Computed values

PdAu intermetallic (R3̄m), (112̄0)-oriented surface, film thickness 8.6 Å by CHGNet 0.3.0 (machine-learned potential) -> surface energy σ 0.81 J m⁻²
HfCaO₂F₂ (R3m), (112̄0)-oriented surface, film thickness 5.5 Å by GGA-PBE (remark: doubtful: it includes the strain energy of another functional's geometry) -> surface energy σ 0.53 J m⁻²
ScB12 (Fm-3m), (001) surface, 11.1 Å film by PET-MAD-S 1.6 (machine-learned potential) -> surface energy σ 3.79 J m⁻²
Ga₃PAsSb (Cm), (010)-oriented surface, film thickness 8.2 Å by PBE+D3(BJ) (remark: doubtful: it includes the strain energy of another functional's geometry) -> surface energy σ 0.76 J m⁻²
hcp Au (P63/mmc), (0001) surface, 21.9 Å film by SevenNet-0 (machine-learned potential) -> surface energy σ 0.69 J m⁻² [measured: Au (Fm-3m): mean surface energy 1.35 J/m² (solid-vapor interface)]
TaN (tantalum nitride) (P6̄2m), (101̄0)-oriented surface, film thickness 16.5 Å by AM05 (remark: doubtful: it includes the strain energy of another functional's geometry) -> surface energy σ 3.07 J m⁻²
AlSb (aluminum antimonide), (110)-oriented surface, film thickness 4.4 Å by RPBE -> surface energy σ 0.37 J m⁻²
In (I4/mmm), (101) surface, 8.1 Å film by GGA-PBE -> surface energy σ 0.33 J m⁻² [measured: In (I4/mmm): mean surface energy 0.6 J/m²]
cubic lanthanum trihydride, (110)-oriented surface, film thickness 5.8 Å by GGA-PBE (remark: doubtful: it includes the strain energy of another functional's geometry) -> surface energy σ 0.79 J m⁻²
PbSiO₄ (Pmn2₁), (100)-oriented surface, film thickness 4.5 Å by GGA-PBE (remark: doubtful: it includes the strain energy of another functional's geometry) -> surface energy σ 0.77 J m⁻²
MgAl₂ intermetallic (Cmcm), (100)-oriented surface, film thickness 8.3 Å by EAM (force field) -> surface energy σ 0.75 J m⁻²
W₂Mo intermetallic (Fmmm), (001)-oriented surface, film thickness 13.4 Å by PW91 -> surface energy σ 3.09 J m⁻²
ε-InAu₃, (100)-oriented surface, film thickness 4.7 Å by GGA-PBEsol -> surface energy σ 0.80 J m⁻²
rocksalt scandium nitride, (001)-oriented surface, film thickness 13.4 Å by PET-OMAD-S (machine-learned potential) -> surface energy σ 1.36 J m⁻²
α-germanium telluride (R3m), (112̄0)-oriented surface, film thickness 4.2 Å by GGA-PBEsol (remark: doubtful: it includes the strain energy of another functional's geometry) -> surface energy σ 0.35 J m⁻²
lithium copper bromide LiCuBr₂ (Pmn2₁), (100)-oriented surface, film thickness 4.0 Å by GGA-PBEsol -> surface energy σ 0.14 J m⁻²
β-tin, (100)-oriented surface, film thickness 14.6 Å by LDA (remark: doubtful: it includes the strain energy of another functional's geometry) -> surface energy σ 0.63 J m⁻² [measured: Sn (I41/amd): mean surface energy 0.68 J/m² (polycrystal)]
Sb4Se3Te3 (C2/m), (010) surface, 4.1 Å film by LDA (remark: doubtful: it includes the strain energy of another functional's geometry) -> surface energy σ 0.32 J m⁻²
Al₃As₂Sb (I4̄m2), (100)-oriented surface, film thickness 4.2 Å by GGA-PBEsol (remark: doubtful: it includes the strain energy of another functional's geometry) -> surface energy σ 0.60 J m⁻²
ZnP₂O₆ (zinc metaphosphate) (C2/c), (001)-oriented surface, film thickness 7.1 Å by PET-OMat-S (machine-learned potential) -> surface energy σ 1.01 J m⁻²
Hf3N2 (R3m), (11-20) surface, 9.6 Å film by GGA-PBE -> surface energy σ 2.21 J m⁻²
iron nickel boride FeNiB₂ (Pmn2₁), (100)-oriented surface, film thickness 7.7 Å by GGA-PBE (remark: doubtful) -> surface energy σ 2.98 J m⁻²
manganese cobalt nickel phosphide Mn₂CoNiP₂ (Pmn2₁), (100)-oriented surface, film thickness 5.1 Å by MACE-MPA-0 (machine-learned potential) -> surface energy σ 1.85 J m⁻²
Ga₂NP (R3m), (112̄0)-oriented surface, film thickness 7.0 Å by PET-OMAD-S (machine-learned potential) -> surface energy σ 0.60 J m⁻²
ordered PtS₀.₅Te₀.₅ (P2₁/m), (010)-oriented surface, film thickness 7.5 Å by GGA-PBEsol -> surface energy σ 1.03 J m⁻²
NiPtGeSi (Pmm2), (110)-oriented surface, film thickness 4.7 Å by GGA-PBE (remark: doubtful: it includes the strain energy of another functional's geometry) -> surface energy σ 0.54 J m⁻²
Ru (ruthenium), (0001)-oriented surface, film thickness 4.2 Å by AM05 -> surface energy σ 2.91 J m⁻²
ordered In₀.₇₅Ga₀.₂₅P₀.₅As₀.₅ (Cm), (010)-oriented surface, film thickness 10.4 Å by PET-OMat-S (machine-learned potential) -> surface energy σ 0.52 J m⁻²
ordered AlP₀.₅Sb₀.₅ (R3m), (112̄0)-oriented surface, film thickness 4.1 Å by GGA-PBEsol -> surface energy σ 0.55 J m⁻²
wurtzite gallium arsenide, (101̄0)-oriented surface, film thickness 13.8 Å by SevenNet-0 (machine-learned potential) -> surface energy σ 0.48 J m⁻² [measured: GaAs (zinc-blende, F-43m): surface energy 0.86 J/m² ((110) face)]
layered hexagonal AlN (P63/mmc), (11-20) surface, 6.6 Å film by GGA-PBE (remark: doubtful: it includes the strain energy of another functional's geometry) -> surface energy σ 2.00 J m⁻²
NbPSe (Immm), (001)-oriented surface, film thickness 12.4 Å by GGA-PBEsol -> surface energy σ 1.17 J m⁻²